Relaxed structures from a DFT study of these cases:
- an Al vacancy with added 2 H near the interface of amorphous Al2O3 on amorphous InGaZnO4
- an Al vacancy near the interface of amorphous Al2O3 on amorphous InGaZnO4

They can include metastable forms and reference structures, such as a clean host or a free molecule. Learned potentials proposed many of the starting structures, and made any amorphous part.

A periodic cell (Al51Ga20H2In20O158Zn20, charge +1), relaxed in r2SCAN:
271
Lattice="11 0 0 0 11 0 0 0 25.6374" pbc="T T T"
O 7.592 9.489 0.241
Ga 8.287 3.743 0.337
O 0.288 9.932 0.264
In 2.58 3.957 0.514
O 5.699 7.183 0.614
Zn 6.928 0.246 0.697
Zn 3.554 0.543 0.684
Ga 5.705 5.31 1.084
O 8.98 5.327 1.07
In 3.59 7.526 1.076
O 1.411 7.729 1.124
In 9.427 9.102 1.088
O 5.899 3.239 1.188
In 10.964 6.154 1.164
O 3.852 5.395 1.325
O 3.11 2.209 1.642
O 9.078 2.662 1.634
O 3.361 9.812 1.593
Zn 10.981 2.903 1.668
O 0.413 0.983 1.771
Zn 1.487 9.643 1.856
O 0.938 4.481 2.18
O 5.823 0.293 2.351
O 9.672 7.528 2.539
O 8.82 10.583 2.531
Ga 5.818 2.118 2.585
O 6.419 5.58 2.862
Zn 8.464 5.8 2.932
Ga 10.396 0.306 3.135
O 4.345 7.716 3.086
Ga 2.872 2.029 3.44
Zn 8.868 2.859 3.545
O 0.425 9.722 3.505
In 4.313 9.895 3.483
O 1.101 6.725 3.699
O 7.167 2.076 3.852
O 4.62 2.696 3.896
Zn 5.015 4.71 3.976
Ga 1.362 4.881 3.969
Ga 10.766 7.967 3.977
O 2.937 0.366 4.164
O 9.354 4.56 4.245
In 7.435 10.933 4.216
O 1.649 3.01 4.346
Zn 2.92 7.132 4.279
In 6.078 7.353 4.306
O 10.107 1.459 4.539
O 6.058 9.421 4.486
O 3.23 5.196 4.566
O 7.963 6.94 5.036
Zn 1.631 10.18 5.03
O 3.007 8.845 5.138
Ga 5.758 2.431 5.51
O 6.195 4.247 5.527
Zn 0.139 2.924 5.645
O 8.799 10.09 5.596
O 10.706 8.124 5.772
O 0.858 4.896 5.887
O 6.68 0.947 6.029
In 8.291 5.021 5.95
O 5.087 6.829 6.123
In 2.81 4.056 6.369
In 9.809 0.534 6.638
O 4.163 2.342 6.572
Zn 0.324 6.527 6.728
In 8.729 8.254 6.664
O 0.883 10.751 6.734
In 3.932 8.306 6.945
Zn 2.769 0.92 7.054
O 9.747 2.629 7.064
O 1.519 2.527 7.155
O 4.21 10.404 7.325
Zn 5.66 5.386 7.355
O 9.437 6.28 7.378
O 1.809 7.65 7.596
In 6.4 10.85 7.745
O 7.439 4.442 7.784
O 7.044 8.832 7.84
Ga 0.847 9.25 7.845
O 4.003 4.519 8.047
O 8.462 0.422 8.322
In 8.076 2.576 8.504
Ga 4.384 2.714 8.536
O 10.143 8.938 8.489
O 6.058 1.906 8.656
In 0.271 3.083 8.757
Zn 8.527 5.552 8.993
O 3.31 1.179 9.077
O 4.217 8.334 9.071
Ga 3.877 10.232 9.217
O 5.943 6.102 9.259
O 1.959 9.757 9.318
O 10.927 1.151 9.492
O 9.474 3.879 9.619
Zn 2.265 7.609 9.573
In 6.314 8.14 9.666
O 5.642 10.452 9.933
Zn 1.63 0.538 10.018
O 1.716 3.911 9.994
Ga 9.993 7.926 10.054
O 8.331 7.07 10.224
In 9.339 0.15 10.299
Ga 4.679 5.271 10.283
O 4.524 3.402 10.397
O 0.492 6.951 10.383
Zn 6.012 1.427 10.589
O 7.966 1.716 10.636
O 3.197 6.386 10.755
Ga 2.861 3.002 11.215
O 9.774 9.377 11.248
O 2.177 1.362 11.645
In 9.241 3.027 11.614
In 1.208 5.333 11.562
O 3.387 9.31 11.814
Zn 7.528 6.282 11.938
Ga 4.23 7.493 11.949
O 5.918 8.447 11.927
O 5.441 5.903 11.988
O 0.081 3.559 12.213
Zn 5.037 10.329 12.228
O 5.09 1.264 12.258
O 10.071 1.013 12.541
O 8.159 4.578 12.493
O 2.808 4.227 12.583
Ga 0.905 1.201 12.936
Ga 9.806 8.928 13.036
O 8.335 7.757 13.181
Ga 2.295 9.092 13.3
Zn 4.345 4.955 13.416
O 0.532 8.254 13.423
O 3.281 7.319 13.505
O 0.379 5.58 13.556
Ga 5.776 2.079 13.708
O 7.627 2.062 13.728
Ga 6.714 8.421 13.722
O 1.513 10.714 13.874
Al 0.115 3.896 14.007
Al 7.772 3.86 14.047
O 6.183 10.15 14.022
O 5.891 3.918 14.075
O 0.955 2.361 14.317
O 9.579 9.987 14.521
In 9.279 1.09 14.641
Al 0.558 6.917 14.578
O 9.47 3.445 14.686
O 3.082 9.2 15.107
O 6.035 7.452 15.204
Al 3.507 7.463 15.34
O 5.205 1.45 15.39
O 7.625 5.081 15.438
O 4.115 5.713 15.372
O 10.171 7.303 15.65
Al 1.929 10.433 15.623
Al 6.047 10.906 15.607
O 1.881 6.696 15.661
O 3.017 3.375 15.819
O 0.601 4.223 15.937
Al 5.809 5.665 15.91
H 9.559 6.608 15.969
Al 9.913 9.037 16
Al 1.371 2.463 16.064
Al 2.406 5.013 16.061
O 7.72 0.316 16.157
O 2.24 0.965 16.342
O 0.502 9.656 16.412
H 7.99 9.928 16.403
O 10.524 1.804 16.497
Al 4.506 2.734 16.481
Al 9.761 3.471 16.534
O 8.653 5.124 16.528
O 8.212 8.916 16.496
O 5.525 9.657 16.735
O 5.612 4.083 16.885
Al 6.622 8.166 16.909
O 8.007 2.773 17.138
O 3.889 7.628 17.247
O 6.6 6.376 17.411
Al 7.219 4.279 17.578
Al 7.824 1.139 17.75
O 2.477 5.197 17.826
Al 4.204 9.258 17.834
O 2.743 10.13 17.761
O 4.216 1.907 17.99
O 1.47 2.605 18.041
Al 1.006 9.553 18.148
Al 2.58 1.006 18.191
O 10.151 3.572 18.359
Al 2.748 6.836 18.365
O 6.423 0.502 18.618
Al 10.813 1.801 18.559
O 1.366 7.875 18.556
O 9.265 0.795 18.71
Al 1.199 4.286 18.701
O 6.763 8.468 18.713
O 10.247 9.083 18.677
O 0.849 0.234 18.805
O 0.129 5.668 19.006
Al 7.217 6.745 19.112
O 8.969 6.742 19.23
O 7.558 4.681 19.261
Al 10.702 7.398 19.3
Al 9.464 4.972 19.374
Al 5.067 1.471 19.515
O 4.559 9.294 19.622
Al 9.466 10.313 19.672
Al 6.37 9.935 19.794
O 3.274 0.838 19.955
O 3.502 6.691 19.956
O 5.99 6.33 20.333
O 0.399 1.98 20.397
O 1.94 4.206 20.369
O 5.991 2.777 20.451
O 7.974 10.183 20.511
Al 0.961 0.249 20.694
Al 4.886 7.722 20.749
Al 6.136 4.586 20.82
O 1.981 9.727 20.804
O 5.556 0.318 20.884
O 9.779 4.644 21.047
O 0.062 7.447 21.043
Al 3.705 10.363 20.98
Al 2.972 5.458 21.098
O 10.412 10.459 21.104
Al 1.302 2.973 21.499
O 6.231 8.734 21.451
O 4.399 4.552 21.658
Al 6.599 1.625 21.827
Al 1.62 8.183 21.776
Al 0.075 5.766 21.891
O 3.628 8.334 21.964
Al 7.596 9.605 22.142
O 1.852 6.314 22.159
O 8.253 2.329 22.273
O 7.179 4.847 22.315
O 1.014 0.528 22.5
O 2.712 2.454 22.511
Al 8.836 4.164 22.466
O 0.52 4.006 22.673
O 3.855 10.913 22.773
Al 4.154 3.354 22.941
Al 10.609 10.28 22.876
O 6.987 0.092 23.008
O 9.071 9.085 22.992
O 5.61 2.368 23.134
O 9.795 5.937 23.145
Al 2.477 0.86 23.314
O 0.773 8.902 23.279
O 5.023 6.485 23.5
Al 4.149 7.959 23.609
Al 6.561 5.785 23.708
Al 5.347 10.851 23.748
Al 9.283 7.476 23.785
Al 8.71 1.71 23.889
O 10.019 0.539 24.196
O 9.329 3.527 24.21
O 7.577 7.182 24.188
O 5.376 9.144 24.249
Al 0.114 3.945 24.355
O 4.078 3.488 24.702
O 2.838 8.071 24.749
O 2.145 0.541 24.972
Al 5.726 2.654 25.036
Al 1.056 8.424 25.02
O 6.685 4.617 25.082
O 5.201 0.822 25.241
O 7.511 1.955 25.191
O 1.014 5.166 25.221
O 10.278 7.691 25.241
Al 6.572 8.245 25.204
O 0.59 2.589 25.373
Al 0.453 0.759 25.538

A periodic cell (Al51Ga20H2In20O158Zn20, charge +1), relaxed in r2SCAN:
271
Lattice="11 0 0 0 11 0 0 0 25.6374" pbc="T T T"
O 7.576 9.489 0.236
Ga 8.301 3.778 0.335
O 0.28 9.949 0.284
In 2.575 3.976 0.502
O 5.718 7.194 0.649
Zn 6.944 0.248 0.714
Zn 3.53 0.559 0.7
Ga 5.701 5.316 1.09
O 8.987 5.356 1.093
In 10.965 6.17 1.144
In 3.595 7.534 1.066
O 1.411 7.743 1.138
In 9.418 9.104 1.051
O 5.874 3.247 1.193
O 3.848 5.407 1.336
O 9.095 2.69 1.617
Zn 10.996 2.949 1.625
O 3.352 9.837 1.618
O 0.422 1.028 1.749
O 3.102 2.227 1.655
Zn 1.479 9.645 1.865
O 0.948 4.518 2.18
O 5.842 0.305 2.389
O 9.669 7.568 2.54
O 8.803 10.631 2.455
Ga 5.81 2.139 2.589
O 6.416 5.578 2.871
Zn 8.475 5.844 2.95
Ga 10.379 0.333 3.074
O 4.316 7.724 3.086
Ga 2.86 2.047 3.449
Zn 8.873 2.905 3.515
O 0.412 9.764 3.511
In 4.284 9.902 3.51
O 1.073 6.748 3.742
O 7.174 2.129 3.842
O 4.612 2.715 3.904
Zn 5.003 4.723 3.971
Ga 1.357 4.905 3.978
Ga 10.749 8.011 3.983
In 7.388 10.936 4.127
O 2.933 0.398 4.212
O 1.643 3.041 4.349
O 9.394 4.58 4.252
Zn 2.898 7.149 4.274
In 6.055 7.348 4.28
O 10.121 1.493 4.481
O 6.037 9.409 4.488
O 3.229 5.216 4.585
O 7.956 6.928 4.988
O 2.982 8.861 5.142
Zn 1.612 10.205 5.051
Ga 5.775 2.456 5.489
O 6.202 4.274 5.535
O 8.787 10.066 5.452
Zn 0.168 2.968 5.651
O 10.687 8.163 5.79
O 6.628 0.919 5.949
O 0.886 4.925 5.929
In 8.314 5.027 5.946
O 5.089 6.848 6.12
In 9.799 0.55 6.443
In 2.839 4.093 6.404
O 4.204 2.385 6.596
In 8.688 8.259 6.583
Zn 0.317 6.561 6.737
O 0.836 10.761 6.75
In 3.909 8.308 6.943
O 9.799 2.628 7.038
Zn 2.816 0.941 7.057
O 1.569 2.529 7.155
Zn 5.706 5.404 7.329
O 4.191 10.409 7.32
O 9.423 6.329 7.364
O 1.777 7.699 7.611
In 6.381 10.845 7.671
O 7.491 4.435 7.783
O 7.084 8.848 7.81
Ga 0.82 9.295 7.902
O 8.48 0.426 8.109
O 4.053 4.547 8.088
In 8.137 2.564 8.477
Ga 4.458 2.709 8.541
O 6.126 1.886 8.639
O 10.147 9.04 8.684
In 0.304 3.047 8.751
Zn 8.585 5.564 9.001
O 3.367 1.179 9.096
O 4.241 8.329 9.06
O 6.003 6.129 9.217
Ga 3.908 10.222 9.232
O 1.981 9.778 9.343
O 10.963 1.188 9.642
O 9.512 3.851 9.623
Zn 2.264 7.622 9.574
In 6.376 8.154 9.65
O 5.72 10.416 9.854
In 9.403 10.889 9.925
O 1.762 3.849 10.004
Zn 1.689 0.556 10.068
Ga 4.692 5.277 10.176
O 0.516 6.871 10.329
O 8.37 7.064 10.271
Ga 10.041 7.916 10.272
O 4.616 3.407 10.369
O 8.113 1.506 10.542
Zn 6.154 1.327 10.56
O 3.222 6.385 10.717
Ga 2.994 2.979 11.193
O 9.867 9.438 11.344
In 1.277 5.277 11.516
In 9.278 2.848 11.575
O 2.319 1.352 11.688
O 3.479 9.34 11.752
O 5.455 5.869 11.904
Zn 7.473 6.11 11.881
Ga 4.313 7.486 11.868
O 5.987 8.451 11.906
O 5.189 1.236 12.207
Zn 5.13 10.314 12.24
O 0.123 3.323 12.261
O 8.2 4.427 12.413
O 2.862 4.202 12.556
O 10.206 0.821 12.697
Ga 0.958 1.467 12.884
Ga 10.608 9.897 13.021
O 0.735 8.311 13.194
O 8.101 7.401 13.293
Ga 2.451 9.083 13.266
Zn 4.368 4.984 13.415
O 0.387 5.544 13.401
O 3.498 7.361 13.488
Ga 5.799 2.049 13.698
O 7.655 2.019 13.743
Ga 6.627 8.358 13.768
O 1.359 10.692 13.785
Al 7.774 3.841 14.019
Al 0.106 3.913 14.034
O 5.894 3.882 13.994
H 8.748 7.189 14.024
O 6.145 10.102 14.06
O 1.012 2.414 14.386
Al 0.497 6.97 14.373
O 9.528 10.028 14.501
O 9.461 3.452 14.688
In 9.246 1.102 14.797
O 3.047 9.228 15.084
O 10.023 7.303 15.171
Al 3.515 7.453 15.328
O 5.912 7.461 15.273
O 5.18 1.437 15.375
O 7.571 5.078 15.408
O 4.084 5.678 15.395
O 1.845 6.697 15.477
Al 1.816 10.394 15.598
Al 6.015 10.886 15.639
Al 9.856 8.871 15.804
O 2.982 3.391 15.899
O 0.555 4.258 15.906
Al 2.319 5.042 16.041
Al 5.777 5.659 15.955
Al 1.367 2.477 16.121
O 7.675 0.302 16.208
O 2.167 0.917 16.33
O 0.403 9.586 16.387
H 8.003 9.877 16.43
O 10.501 1.86 16.543
Al 4.475 2.711 16.495
Al 9.768 3.57 16.524
O 8.187 8.871 16.453
O 8.533 5.067 16.554
O 5.486 9.647 16.781
O 5.6 4.045 16.893
Al 6.604 8.16 16.939
O 8.018 2.733 17.202
O 3.783 7.622 17.238
O 6.532 6.383 17.443
Al 7.199 4.216 17.604
Al 7.791 1.115 17.799
O 2.267 5.248 17.813
Al 4.139 9.24 17.838
O 2.657 10.077 17.775
O 4.179 1.837 17.986
O 1.455 2.592 18.048
Al 0.891 9.518 18.132
Al 2.531 0.952 18.19
O 10.223 3.717 18.336
Al 2.673 6.839 18.384
Al 10.796 1.803 18.546
O 1.246 7.819 18.563
O 6.392 0.486 18.66
O 6.804 8.464 18.741
O 0.8 0.219 18.793
O 9.245 0.828 18.753
Al 1.175 4.249 18.823
O 10.195 9.091 18.781
Al 7.218 6.718 19.104
O 9 6.663 19.154
O 7.514 4.66 19.281
Al 9.42 4.926 19.448
Al 10.647 7.419 19.412
Al 5.016 1.443 19.54
O 0.213 5.608 19.609
O 4.542 9.269 19.614
Al 9.437 10.351 19.725
Al 6.352 9.921 19.816
O 3.516 6.662 19.92
O 3.212 0.797 19.973
O 0.398 2.008 20.367
O 2.125 4.06 20.356
O 6.007 6.328 20.355
O 5.94 2.757 20.479
O 7.941 10.226 20.555
Al 0.959 0.259 20.681
Al 4.881 7.708 20.736
Al 6.119 4.577 20.838
O 1.94 9.707 20.821
O 5.499 0.294 20.909
Al 3.676 10.315 21.008
O 9.598 4.53 21.098
Al 2.974 5.439 21.078
O 10.389 10.533 21.139
O 10.908 7.577 21.156
Al 1.357 2.921 21.506
O 6.223 8.725 21.456
O 4.412 4.592 21.709
Al 0.011 5.732 21.713
Al 6.559 1.592 21.85
Al 1.538 8.188 21.794
O 1.793 6.332 22.034
O 3.63 8.327 21.953
Al 7.577 9.6 22.17
O 8.199 2.295 22.32
O 7.113 4.822 22.365
O 1.02 0.588 22.486
Al 8.744 4.113 22.526
O 2.748 2.448 22.555
O 0.542 4.012 22.597
O 3.832 10.877 22.805
Al 10.6 10.309 22.887
O 6.954 0.073 23.037
Al 4.168 3.373 22.967
O 9.064 9.099 23.011
O 9.821 5.907 23.122
O 5.591 2.343 23.169
Al 2.48 0.859 23.328
O 0.782 8.961 23.308
O 5.003 6.498 23.583
Al 4.135 7.976 23.607
Al 6.543 5.795 23.736
Al 9.307 7.457 23.743
Al 5.323 10.845 23.781
Al 8.691 1.694 23.921
O 10.02 0.548 24.215
O 9.325 3.52 24.223
O 7.588 7.183 24.177
Al 0.122 3.997 24.283
O 5.362 9.139 24.27
O 4.095 3.514 24.727
O 2.827 8.084 24.754
O 2.135 0.542 24.983
Al 1.051 8.449 25.03
Al 5.715 2.635 25.059
O 6.708 4.637 25.116
O 7.499 1.948 25.221
O 1.022 5.189 25.202
O 10.286 7.693 25.222
Al 6.571 8.235 25.199
O 5.187 0.814 25.279
O 0.6 2.629 25.328
Al 0.449 0.79 25.53

A periodic cell (Al51Ga20H2In20O158Zn20, charge +1), relaxed in r2SCAN:
271
Lattice="11 0 0 0 11 0 0 0 25.6374" pbc="T T T"
O 7.563 9.492 0.228
O 0.261 9.914 0.247
Ga 8.261 3.752 0.358
In 2.536 3.95 0.553
O 5.665 7.17 0.625
Zn 6.936 0.262 0.705
Zn 3.521 0.548 0.692
Ga 5.663 5.298 1.107
O 8.939 5.333 1.105
In 3.549 7.518 1.091
O 1.373 7.724 1.137
In 9.399 9.093 1.076
O 5.835 3.233 1.185
In 10.933 6.142 1.211
O 3.812 5.392 1.326
O 9.068 2.652 1.617
O 3.335 9.812 1.591
O 3.071 2.197 1.665
Zn 10.973 2.873 1.688
O 0.397 0.952 1.758
Zn 1.46 9.652 1.854
O 0.92 4.459 2.195
O 5.812 0.292 2.351
O 9.65 7.542 2.538
O 8.784 10.61 2.456
Ga 5.787 2.12 2.587
O 6.381 5.557 2.868
Zn 8.435 5.825 2.978
Ga 10.361 0.284 3.112
O 4.3 7.696 3.081
Ga 2.845 2.019 3.467
Zn 8.859 2.873 3.531
O 0.403 9.722 3.505
In 4.262 9.874 3.495
O 1.058 6.703 3.691
O 7.159 2.097 3.821
O 4.595 2.688 3.904
Zn 4.993 4.699 4.005
Ga 1.331 4.865 3.997
Ga 10.747 7.972 3.977
In 7.376 10.92 4.133
O 2.9 0.351 4.175
O 9.389 4.554 4.24
Zn 2.883 7.106 4.276
In 6.04 7.329 4.294
O 1.613 3 4.356
O 10.104 1.469 4.488
O 6.025 9.39 4.452
O 3.205 5.179 4.576
O 7.953 6.893 4.958
O 2.964 8.825 5.117
Zn 1.599 10.169 5.067
O 8.801 10.054 5.433
Ga 5.747 2.432 5.505
O 6.202 4.242 5.532
Zn 0.164 2.938 5.685
O 10.689 8.13 5.77
O 6.607 0.892 5.932
O 0.873 4.915 5.928
In 8.33 5.001 5.953
O 5.054 6.813 6.101
In 2.822 4.084 6.423
In 9.792 0.526 6.472
O 4.175 2.365 6.587
In 8.701 8.24 6.569
Zn 0.322 6.555 6.767
O 0.834 10.743 6.755
In 3.897 8.304 6.925
O 9.781 2.609 7.038
Zn 2.788 0.931 7.096
O 1.55 2.529 7.18
Zn 5.702 5.384 7.336
O 4.147 10.406 7.304
O 9.426 6.314 7.356
O 1.77 7.698 7.615
O 7.056 8.814 7.724
In 6.366 10.834 7.661
O 7.5 4.424 7.772
Ga 0.835 9.3 7.946
O 8.467 0.403 8.121
O 4.044 4.529 8.075
In 8.136 2.555 8.488
Ga 4.453 2.706 8.542
O 6.127 1.908 8.611
O 10.148 9.033 8.674
In 0.298 3.043 8.793
Zn 8.576 5.554 9.01
O 4.239 8.316 9.01
O 3.365 1.184 9.104
O 6.02 6.09 9.204
Ga 3.917 10.205 9.242
O 1.995 9.768 9.379
O 10.988 1.148 9.596
O 9.501 3.84 9.632
Zn 2.317 7.6 9.578
In 6.389 8.135 9.579
O 5.739 10.442 9.745
O 1.754 3.881 10.016
In 9.403 10.9 9.951
Zn 1.707 0.546 10.1
Ga 4.738 5.271 10.226
O 0.558 6.883 10.338
O 8.418 7.054 10.255
Ga 10.069 7.913 10.265
O 4.627 3.397 10.374
Zn 6.141 1.292 10.529
O 8.115 1.519 10.541
O 3.279 6.397 10.742
Ga 2.989 3.003 11.177
O 9.923 9.442 11.337
In 1.322 5.321 11.549
In 9.212 2.9 11.615
O 2.313 1.39 11.695
O 6.093 8.385 11.658
O 3.601 9.382 11.756
O 5.485 5.825 11.939
Zn 7.45 6.261 11.916
Ga 4.436 7.502 11.883
O 5.289 1.115 12.22
O 0.081 3.373 12.274
Zn 5.38 10.162 12.29
O 8.22 4.543 12.441
O 2.883 4.202 12.559
O 10.228 0.834 12.7
Ga 0.954 1.524 12.886
Ga 10.666 9.899 13.013
O 0.82 8.337 13.186
Ga 2.54 9.111 13.235
Zn 4.404 4.962 13.411
O 8.181 7.392 13.377
O 0.489 5.575 13.475
O 3.542 7.381 13.469
O 7.739 2.078 13.646
Ga 5.873 2.023 13.659
O 1.382 10.732 13.758
O 5.923 3.854 14.027
Al 7.795 3.896 14.02
Al 0.094 3.956 14.039
H 8.931 7.128 13.986
O 6.288 10.055 14.109
O 1.026 2.486 14.387
Al 0.61 7.033 14.413
Ga 7.149 8.47 14.391
O 9.501 10 14.434
O 9.476 3.503 14.721
In 9.257 1.087 14.767
O 3.082 9.261 15.077
O 10.135 7.348 15.198
O 5.247 1.43 15.345
Al 3.652 7.491 15.292
O 5.793 7.468 15.349
O 4.102 5.658 15.378
O 7.582 5.101 15.452
O 1.942 6.75 15.527
Al 1.824 10.427 15.536
Al 6.132 10.904 15.667
Al 9.776 8.904 15.807
O 3.007 3.398 15.891
Al 2.397 5.071 16.034
Al 5.763 5.68 15.98
Al 1.383 2.497 16.12
O 0.58 4.262 16.05
O 8.019 8.64 16.121
O 7.752 0.402 16.17
O 2.176 0.936 16.308
O 0.382 9.655 16.337
Al 4.526 2.719 16.431
O 10.521 1.846 16.531
Al 9.769 3.54 16.55
O 8.605 5.138 16.558
O 5.511 9.714 16.822
O 5.616 4.062 16.903
Al 6.561 8.177 16.985
O 8.056 2.798 17.232
O 3.881 7.656 17.267
Al 7.236 4.302 17.544
O 6.537 6.367 17.49
Al 7.851 1.14 17.756
O 2.373 5.271 17.822
Al 4.148 9.298 17.83
O 2.678 10.13 17.765
O 4.228 1.853 17.928
Al 0.92 9.567 18.045
O 1.484 2.597 18.068
Al 2.571 0.994 18.156
O 10.22 3.544 18.43
Al 2.726 6.885 18.35
Al 10.822 1.769 18.558
Al 1.034 4.343 18.569
O 1.345 7.921 18.553
O 6.451 0.525 18.651
O 9.267 0.798 18.75
O 10.165 9.048 18.661
O 0.808 0.2 18.815
O 10.834 5.779 18.769
O 6.81 8.462 18.753
O 7.661 4.815 19.187
Al 7.116 6.702 19.165
Al 10.747 7.459 19.301
Al 9.442 4.872 19.416
Al 5.068 1.492 19.472
O 4.554 9.31 19.628
Al 9.436 10.305 19.675
O 8.834 6.936 19.808
Al 6.365 9.957 19.782
O 3.274 0.869 19.919
O 3.43 6.726 19.968
O 1.694 4.358 20.341
O 0.384 1.937 20.418
O 5.961 2.83 20.444
O 5.894 6.29 20.372
O 7.951 10.202 20.544
Al 0.932 0.212 20.704
H 8.849 7.116 20.757
Al 4.828 7.744 20.765
O 5.529 0.351 20.881
O 2.011 9.745 20.854
Al 5.962 4.585 20.956
O 0.14 7.38 21.02
Al 3.71 10.437 20.958
O 9.793 4.602 21.073
Al 2.868 5.492 21.086
O 10.406 10.374 21.099
Al 1.233 3.01 21.464
O 6.209 8.718 21.459
O 4.255 4.536 21.667
Al 6.547 1.642 21.839
Al 1.651 8.188 21.817
Al 0.109 5.736 21.95
O 3.605 8.289 22.007
Al 7.543 9.623 22.162
O 8.206 2.337 22.287
O 7.133 4.859 22.334
O 1.855 6.314 22.264
O 0.956 0.484 22.524
O 2.639 2.439 22.47
Al 8.794 4.165 22.478
O 0.512 4.012 22.713
O 3.832 10.929 22.768
Al 10.577 10.255 22.882
O 6.924 0.1 23.023
Al 4.051 3.344 22.971
O 9.023 9.066 22.987
O 5.56 2.428 23.124
O 9.729 5.973 23.087
Al 2.425 0.846 23.303
O 0.729 8.865 23.287
O 4.987 6.428 23.529
Al 4.119 7.904 23.64
Al 6.538 5.776 23.757
Al 9.242 7.478 23.813
Al 5.297 10.822 23.774
Al 8.676 1.714 23.901
O 9.968 0.525 24.199
O 9.301 3.54 24.212
O 7.543 7.175 24.219
O 5.335 9.114 24.258
Al 0.09 3.916 24.388
O 4.003 3.459 24.722
O 2.803 8.049 24.764
O 2.123 0.533 24.967
Al 5.68 2.652 25.039
Al 1.022 8.397 25.032
O 6.661 4.603 25.105
O 5.168 0.822 25.24
O 7.473 1.96 25.194
O 0.957 5.156 25.249
Al 6.536 8.242 25.231
O 10.245 7.669 25.253
O 0.561 2.562 25.38
Al 0.426 0.737 25.532
